First-principles data

- thallium bismuth telluride (TlBiTe₂) (R-3m): r²SCAN+rVV10 mass density 8.00 g/cm^3, decomposition energy (negative if stable) -36 meV per atom, crystal binding energy relative to isolated atoms 2.82 eV per atom; vs expt.: density = 8.15 g/cm³ (X-ray density)